First-principles data

Formula & Symmetry & System & Method & Result & measured \\
\hline
B8 BaO & - & - & DFT (PBEsol) & calculated minimum direct band gap 2.441 eV & BaO (NaCl type, Fm-3m): smallest direct gap = 3.98 eV (single crystal, 2 K, direct gap at X point) \\
ordered Ta$_{0.5}$Nb$_{0.5}$Au$_{4}$Ag & P4/mmm, no. 123 & uniaxial [001] strain of +0.75% & DFT (PBEsol) & electronic density of states near the Fermi level (within about 0.4 eV) 0.461 states/eV per atom; σ (uniaxial, tension positive) 0.374 GPa & - \\